With HSE, we obtain for Ag2PtO3 (silver platinum oxide) (#12) a calculated smallest direct gap of 1.42 eV, a crystallographic density Dx of 9.15 g cm⁻³ and an energy above the lowest-energy combination of other phases of 56 meV atom⁻¹.
Calculations on Tl2Sb (thallium antimonide) (#139) with r²SCAN yield an average volume per atom of 31.0 Å³ per atom.